Calculated properties

With ωB97M-V//ωB97X-D3(BJ), we obtain for the vapor-phase conversion of Sn(CH3)4 and CH3 into Sn(CH2)(CH3)3 and CH4 by an abstraction mechanism a H(products) − H(reactants) at 298 K of -9.0 kJ mol⁻¹, a ΔG of reaction at 100 °C and 1 bar of -18.2 kJ mol⁻¹, a ΔG of reaction at 200 °C and 1 bar of -20.4 kJ mol⁻¹, a ΔG of reaction at 300 °C and 1 bar of -22.5 kJ mol⁻¹ and a ΔG of reaction at 400 °C and 1 bar of -24.5 kJ mol⁻¹.
With ωB97M-V//ωB97X-D3(BJ), we obtain for the gas-phase protolysis WOCl3I + HI → WOCl2I2 + HCl (remark: this method missed its lab check on transition metals' reaction enthalpies) a H(products) − H(reactants) at 298 K of 10.2 kJ mol⁻¹, a ΔG of reaction at 100 °C and 1 bar of 13.4 kJ mol⁻¹, a ΔG of reaction at 200 °C and 1 bar of 14.5 kJ mol⁻¹, a ΔG of reaction at 300 °C and 1 bar of 15.6 kJ mol⁻¹ and a ΔG of reaction at 400 °C and 1 bar of 16.7 kJ mol⁻¹.
With PW6B95-D3(BJ)//ωB97X-D3(BJ), we obtain for the gas-phase protolysis MoH2(EtCp)2 + N2H4 → MoH(NH2NH)(EtCp)2 + H2 (remark: the same calculation in ωB97M-V missed its lab check on transition metals' reaction enthalpies) a H(products) − H(reactants) at 298 K of 37.7 kJ mol⁻¹.
Calculations on the exchange reaction WHF5(g) + AlH3(g) → WH2F4(g) + AlH2F(g) with ωB97M-V//ωB97X-D3(BJ) (remark: not checked against measurements) yield a H(products) − H(reactants) at 298 K of -99.8 kJ mol⁻¹, a ΔG of reaction at 100 °C and 1 bar of -101.7 kJ mol⁻¹, a ΔG of reaction at 200 °C and 1 bar of -102.4 kJ mol⁻¹, a ΔG of reaction at 300 °C and 1 bar of -103.0 kJ mol⁻¹ and a ΔG of reaction at 400 °C and 1 bar of -103.7 kJ mol⁻¹.
Calculations on the exchange reaction TiHF3(g) + SiH4(g) → TiH2F2(g) + SiH3F(g) with ωB97M-V//ωB97X-D3(BJ) (remark: not checked against measurements) yield a H(products) − H(reactants) at 298 K of 88.8 kJ mol⁻¹, a ΔG of reaction at 100 °C and 1 bar of 82.4 kJ mol⁻¹, a ΔG of reaction at 200 °C and 1 bar of 80.7 kJ mol⁻¹, a ΔG of reaction at 300 °C and 1 bar of 78.9 kJ mol⁻¹ and a ΔG of reaction at 400 °C and 1 bar of 77.2 kJ mol⁻¹.
Calculations on the exchange reaction PtH3F3(g) + SiH4(g) → PtH4F2(g) + SiH3F(g) with CCSD(T)//ωB97X-D3(BJ) (remark: not checked against measurements; a species has a lower, rearranged form; strong spin-orbit coupling is left out; a species is a high-lying triplet, not what would really form) yield a H(products) − H(reactants) at 298 K of -240.0 kJ mol⁻¹.
Calculations on the gas-phase protolysis Ni(OH)Cl + H2O → Ni(OH)2 + HCl with r2SCAN-D4//ωB97X-D3(BJ) (remark: the same calculation in ωB97M-V missed its lab check on transition metals' reaction enthalpies) yield a H(products) − H(reactants) at 298 K of 74.1 kJ mol⁻¹.
Calculations on the reaction of Al(NH2)Cl2 with NH3 to form Al(NH2)2Cl and HCl in the gas phase with PW6B95-D3(BJ)//ωB97X-D3(BJ) yield a H(products) − H(reactants) at 298 K of 67.1 kJ mol⁻¹.
With r2SCAN-D4//ωB97X-D3(BJ), we obtain for the gas-phase oxidative addition Ir(C2H4)(acac) + SiH2Cl2 → IrH(SiHCl2)(C2H4)(acac) (acac: acetylacetonate) (remark: the same calculation in ωB97M-V missed its lab check on transition metals' reaction enthalpies) a H(products) − H(reactants) at 298 K of -277.5 kJ mol⁻¹.
With PW6B95-D3(BJ)//ωB97X-D3(BJ), we obtain for the gas-phase oxidative addition CoH(PF3)3 + CH3CH2I → CoH(C2H5)I(PF3)3 (remark: the same calculation in ωB97M-V missed its lab check on transition metals' reaction enthalpies; a species has a lower, rearranged form; the path may end in a higher isomer of the product; a species is a high-lying singlet, not what would really form) a H(products) − H(reactants) at 298 K of -112.6 kJ mol⁻¹.
Calculations on the oxidative addition reaction IrH(PF3)3 + HI → IrH2I(PF3)3 in the gas phase with r2SCAN-D4//ωB97X-D3(BJ) (remark: the same calculation in ωB97M-V missed its lab check on transition metals' reaction enthalpies) yield a H(products) − H(reactants) at 298 K of -164.6 kJ mol⁻¹.
With PBE0-D3(BJ)//ωB97X-D3(BJ), we obtain for the gas-phase ligand exchange Sc(Me-amd)Cp2 + AlH3 → ScHCp2 + AlH2(Me-amd) (Me-amd: N,N'-dimethylacetamidinate) (remark: not checked against measurements) a H(products) − H(reactants) at 298 K of -1.1 kJ mol⁻¹.
With PBE0-D3(BJ)//ωB97X-D3(BJ), we obtain for the exchange reaction Si(OCH3)4(g) + Zn(C2H5)2(g) → Si(CH2CH3)(OCH3)3(g) + Zn(C2H5)(CH3O)(g) (remark: not checked against measurements) a H(products) − H(reactants) at 298 K of 43.4 kJ mol⁻¹.
With PW6B95-D3(BJ)//ωB97X-D3(BJ), we obtain for the gas-phase reaction Al(CH3CH(CH3)O)(CH3)2 + B(OH)(OSiH3)2 → Al(OB(OSiH3)2)(CH3)2 + CH3CH(CH3)OH (second reactant: a molecular model of boron's hydroxyl; surface modeled: silica) (remark: not checked against measurements; the new group bends back onto the metal, which a surface may not allow) a H(products) − H(reactants) at 298 K of -31.7 kJ mol⁻¹.
Calculations on the gas-phase ligand exchange PtH(MeCp)(CH3)2 + AlH3 → PtH2(MeCp)(CH3) + AlH2(CH3) with PW6B95-D3(BJ)//ωB97X-D3(BJ) (remark: not checked against measurements) yield a H(products) − H(reactants) at 298 K of -64.3 kJ mol⁻¹.
With PBE0-D3(BJ)//ωB97X-D3(BJ), we obtain for the oxidative addition reaction NiCl2 + SiH2Cl2 → NiH(SiHCl2)Cl2 in the gas phase (remark: the same calculation in ωB97M-V missed its lab check on transition metals' reaction enthalpies; spin-contaminated; a species has a lower, rearranged form; a species is a high-lying singlet, not what would really form) a H(products) − H(reactants) at 298 K of 153.1 kJ mol⁻¹.
Calculations on the gas-phase protolysis AlCl2F + HCl → AlCl3 + HF with CCSD(T)//ωB97X-D3(BJ) yield a H(products) − H(reactants) at 298 K of 26.6 kJ mol⁻¹.
With PW6B95-D3(BJ)//ωB97X-D3(BJ), we obtain for the gas-phase addition MoO2Br2 + SiCl(CH3)3 → MoO(Si(CH3)3(O))Br2Cl (remark: not checked against measurements) a H(products) − H(reactants) at 298 K of -35.6 kJ mol⁻¹.
With ωB97M-V//ωB97X-D3(BJ), we obtain for the reaction of SiH3N(CH3)2 with PH3 to form CH3N(CH3)SiH2PH2 and H2 in the gas phase a H(products) − H(reactants) at 298 K of -10.2 kJ mol⁻¹, a ΔG of reaction at 100 °C and 1 bar of 3.3 kJ mol⁻¹, a ΔG of reaction at 200 °C and 1 bar of 6.7 kJ mol⁻¹, a ΔG of reaction at 300 °C and 1 bar of 9.8 kJ mol⁻¹ and a ΔG of reaction at 400 °C and 1 bar of 12.6 kJ mol⁻¹.
Calculations on the gas-phase ligand exchange AlF3 + Si(CH3)3(N(CH3)2) → Al(N(CH3)2)F2 + SiF(CH3)3 with r2SCAN-D4//ωB97X-D3(BJ) (remark: not checked against measurements) yield a H(products) − H(reactants) at 298 K of -21.8 kJ mol⁻¹.
Calculations on the reaction of Sc(CH3O)2Cl with CH3OH to form Sc(CH3O)3 and HCl in the gas phase with ωB97M-V//ωB97X-D3(BJ) (remark: this method missed its lab check on transition metals' reaction enthalpies) yield a H(products) − H(reactants) at 298 K of 44.7 kJ mol⁻¹, a ΔG of reaction at 100 °C and 1 bar of 49.2 kJ mol⁻¹, a ΔG of reaction at 200 °C and 1 bar of 50.9 kJ mol⁻¹, a ΔG of reaction at 300 °C and 1 bar of 52.6 kJ mol⁻¹ and a ΔG of reaction at 400 °C and 1 bar of 54.3 kJ mol⁻¹.
Calculations on the gas-phase ligand exchange PtH(CH3)(cod) + BH3 → PtH2(cod) + BH2CH3 (cod: 1,5-cyclooctadiene) with PBE0-D3(BJ)//ωB97X-D3(BJ) (remark: not checked against measurements) yield a H(products) − H(reactants) at 298 K of -59.2 kJ mol⁻¹.
With PBE0-D3(BJ)//ωB97X-D3(BJ), we obtain for gas-phase ligand exchange between Pt(CH2CHCH2)2 and SiH3N(CH3)2 to give Pt(CH2CHCH2)(N(CH3)2) and SiH3CH2CHCH2 (remark: not checked against measurements) a H(products) − H(reactants) at 298 K of 90.3 kJ mol⁻¹.
Calculations on the exchange reaction SiH(CH3)2(N(CH3)2) (g) + Al(CH3)3 (g) → Si(CH3)3(N(CH3)2) (g) + AlH(CH3)2 (g) with ωB97M-V//ωB97X-D3(BJ) (remark: not checked against measurements) yield a H(products) − H(reactants) at 298 K of -4.1 kJ mol⁻¹, a ΔG of reaction at 100 °C and 1 bar of -2.0 kJ mol⁻¹, a ΔG of reaction at 200 °C and 1 bar of -1.9 kJ mol⁻¹, a ΔG of reaction at 300 °C and 1 bar of -1.9 kJ mol⁻¹ and a ΔG of reaction at 400 °C and 1 bar of -1.9 kJ mol⁻¹.